DFT results

When Ta2MoCo9 (R3m) (-1.6% biaxial strain in the (0001) plane) is calculated with PBEsol, the density of states within about 0.4 eV of the Fermi energy is 0.956 states/eV per atom and the mean biaxial stress (tension positive) is -10.09 GPa.

We ran PBEsol on orthorhombic ZnSiN2 (Pna2_1) (+0.8% biaxial strain in the (010) plane) and found that its average volume per atom is 10.4 Å³/atom.

When CsCl-type CsH (Pm-3m) (+0.75% shear strain between [110] and [001]) is calculated with r2SCAN, the hole eff. mass (directional harmonic avg.) is 0.534 m0.

When Mn2CoFe (P4/mmm) is calculated with WC, the density of states within about 0.2 eV of the Fermi energy is 0.992 states/eV per atom, the average vF is 2.271 10⁵ m/s, the spin polarization near the Fermi level is 81.34 % and the largest local magnetic moment (spin contribution) is 2.585 Bohr magnetons.

We ran PBE+D3(BJ) on In4AlGaSe3S3 (Cm) (+1% biaxial strain in the (001) plane) and found that its unit cell dimension a is 11.40 Å, its lattice parameter b is 3.942 Å, its unit-cell edge length c is 13.47 Å, its density is 5.216 g/cm3, its mean nearest-neighbor separation is 2.550 Å and its distance from selenium to the closest atom in its first coordination shell is 2.647 Å.

We ran HSE06+D3(BJ) on a 2D sheet of CuTe2Cl (+2.4% biaxial strain in its plane) and found that its theoretical energy gap is 1.99 eV.

We ran PBEsol on BaSrZr2O6 (Fm-3m) (-0.8% biaxial strain in the (111) plane) and found that its average volume per atom is 14.3 Å³/atom.

When GaBN2 (P-62m) (at 2 GPa) is calculated with rev-vdW-DF2, the hole eff. mass (directional harmonic avg.) is 1.142 m0.

We ran MEAM (force field) on MnFeCo2Ni4 (Pmm2) and found that its frequency of the lowest Γ-point optical mode (negative values denote imaginary frequencies) is 139.6 cm-1.

When CsLaAsCl (R3m) is calculated with PBEsol, the average volume per atom is 34.7 Å³/atom.

We ran PBE+D3(BJ) on HfMoSe4 (P-3m1) (+1.5% biaxial strain in the (0001) plane) and found that its average volume per atom is 22.4 Å³/atom.

When TiVO4 (Cm) (+1% uniaxial strain along [010]) is calculated with PBE, the largest Ti–ligand distance in the first coordination shell is 2.157 Å and the mean lateral strain ε_lat is -0.282 %.

When Na3As (Fm-3m) (-1.5% uniaxial strain along [110], other dimensions held) is calculated with PBEsol (remark: without LO-TO splitting), the highest-frequency Γ mode without LO–TO splitting is 187 cm-1.

We ran PET-OMAD-S (machine-learned potential) on HfTi2V3N6 (C2/m) and found that its enthalpy of formation is -1.55 eV/atom.

When SnSi3 (R3m) (-0.75% biaxial strain in the (0001) plane) is calculated with PBEsol, the strain energy is 1.238 meV atom⁻¹ and the mean biaxial stress (tension positive) is -1.161 GPa.

We ran LDA on CoCu3Al3 (R3m) (+2.4% biaxial strain in the (0001) plane) and found that its density of states within about 0.2 eV of the Fermi energy is 0.519 states/eV per atom, its spin polarization near the Fermi level is -11.57 % and its largest local magnetic moment (spin contribution) is 0.478 Bohr magnetons.